{"formula": "YPSe4", "sg": "P-1, no. 2", "case": "at 0.5 GPa", "xc": "LDA", "calculated band gap [eV]": 1.11}
{"formula": "FeRuIr6", "sg": "Cmmm, no. 65", "xc": "HSE06", "remark": "not the ground state; doubtful", "transverse speed of sound in a polycrystal [km/s]": 3.308, "elastic Debye temperature [K]": 455.5}
{"formula": "LiHfIrSn", "sg": "F-43m, no. 216", "xc": "PET-MAD-S 1.6+D3(BJ) (machine-learned potential)", "volume [Å³ per atom]": 16.4}
{"formula": "ordered BaS0.25Se0.75", "sg": "Cmmm, no. 65", "xc": "LDA", "calculated smallest direct gap [eV]": 1.867}